## Ta11NbSe48I4 in P2
PET-OMat-S (machine-learned potential) results
remark: doubtful: the cells may differ in a second way, such as a distortion that only some of them made, so their differences needn't come from the stated change
ΔE_mix vs. P4/mnc Nb3Se12I and P4/mnc Ta3Se12I: -0.753 meV/atom